DFT results

The etch step (*C)2CH2 + H(g) → (*C)CH3 + *C• (H• breaking the C-C back bond; once the site has reacted with 1 H2) on diamond(111) with a full monolayer of H on the top C atoms, one each (periodic surface cell, 0.88 nm² in area) was studied in r2SCAN+rVV10, where its Bader charge of the reacting H atom at the transition state equals -0.07 e.